Simulation summary

At the r²SCAN, quasi-harmonic to first order level, Cu4Si [I4/m, no. 87] shows a mean linear thermal expansion at 300 K by r2SCAN of 16.4 10⁻⁶/K, a mean linear thermal expansion from 300 to 1000 K by r2SCAN of 17.2 10⁻⁶/K, a mean Grüneisen parameter at 300 K by r2SCAN of 2.33 and a thermal pressure coefficient at 300 K by r2SCAN of 7.82 MPa/K.